First-principles data

FeMnCa4N4 (Cm); HSE (remark: not the ground state; doubtful); mixing energy relative to Ca2FeN2 and Ca2MnN2 in the C2/m structure: -21.85 meV atom⁻¹